Computed values

rev-vdW-DF2 run on SiH3SiH2/Ir(111) with 3.1 acac nm⁻² preadsorbed, 1.61 nm² cell, acac: acetylacetonate (remark: the layer rearranges into a higher form than its reference, and a lower one may exist; the layer has a lower arrangement that the search missed; the search may have missed a lower arrangement of the layer) finished: shortest bond from adsorbate Si to surface Ir = 2.31 Å, shortest bond from adsorbate H to surface Ir = 1.65 Å, longest Si-H bond length within the adsorbate = 1.87 Å, Si-Si bond length within the adsorbate = 2.37 Å